rhombohedral strontium carbonate (SrCO₃) (space group R3m), uniaxially strained by +1.5% along [0001] / DFT-HSE06 / calculated band gap 6.2 eV
tetragonal RbNaS (space group P4/nmm) / DFT-r2SCAN / mean electronic relative permittivity 3.301 / long-wavelength refractive index (mean over directions) 1.817 / birefringence (extraordinary less ordinary index) 0.007
orthorhombic CdMg₂S₂Se (space group Cmc2₁) / DFT-PBEsol / formation energy -1.1 eV per atom
Mo2CuGa (space group Pmmm) / PET-MAD-S 1.6 (machine-learned potential) / volume 14 Å³ per atom
Rb5AgO2Te (space group P4/mmm) / GAM / calculated band gap 1.0 eV
monoclinic scandium arsenate (ScAsO₄) (space group P2/c) / DFT-HSE06 / calculated smallest direct gap 5.042 eV
rhombohedral CsGeH₃ (space group R3m) / DFT (LDA) / volume 17 Å³ per atom
In2GaP3 (space group P3m1), -2.25% biaxial strain in the (0001) plane / PET-OMat-S (machine-learned potential) / energy relative to the unstrained cell 10.95 meV/atom / mean in-plane stress, positive in tension -3.269 GPa
Ti4CSb2P (space group P-3m1) / DFT (LDA) / formation energy -0.8 eV per atom
Y4Sc (space group I4/m) / optPBE-vdW / formation energy 0.0 eV per atom
Sc2HfTaO (space group P4/mmm) / r²SCAN+SOC / calculated band gap 0.0 eV
orthorhombic RbNa₂P (space group Pmmn) / DFT-r2SCAN / formation energy -0.4 eV per atom
Sc4PdNi2Cu (space group R-3m), -0.5% biaxial strain in the (10-10) plane / DFT-HSE06 / volume 17 Å³ per atom
triclinic Mg₃Hf₅ZrIn₃ (space group P1̄) / PET-OMAD-S (machine-learned potential) / bulk modulus 82 GPa
trigonal NbSn₃S₈ (space group P3̄m1) / r²SCAN+SOC (remark: doubtful: it includes the strain energy of another functional's geometry) / formation energy -0.6 eV per atom
rhombohedral SrAu (space group R3̄m) / vdW-DF-C09 / elastic Debye temperature 112.0 K
Y2VCu3 (space group R-3m), on the lattice of Y2VIr3 / HSE12s / magnetic moment 0.7 μB per atom
tetragonal VMn₂ (space group I4/mmm) / DFT-r2SCAN / lowest optical phonon at the zone centre (negative if imaginary) 192.7 cm⁻¹
rhombohedral Bi₂ScAlO₆ (space group R3) / DFT-r2SCAN / electron effective mass 0.51 electron masses
trigonal Sr₂CN₂F₂ (space group P3̄m1), uniaxially strained by -1% along [11̄00] / SevenNet-l3i5 (machine-learned potential) (remark: without LO-TO splitting) / highest zone-center phonon 2138 cm⁻¹
MnGe (space group P213), at 10 GPa / DFT-PBEsol (remark: without LO-TO splitting) / highest zone-center phonon 357 cm⁻¹
orthorhombic magnesium peroxide (MgO₂) (space group Immm) / DFT-HSE06 / volume 9 Å³ per atom
orthorhombic BeCdPo₂ (space group Pmn2₁) / DFT-r2SCAN (remark: without LO-TO splitting) / highest zone-center phonon 434 cm⁻¹
trigonal Sc₂O₂Se (space group P3̄m1) / DFT-PBEsol / elastic constant C13 89.13 GPa / elastic constant C33 239.3 GPa / elastic constant C44 90.27 GPa / Poisson's ratio (Hill average) 0.269 / longitudinal speed of sound in a polycrystal 7.063 km/s / transverse speed of sound in a polycrystal 3.970 km/s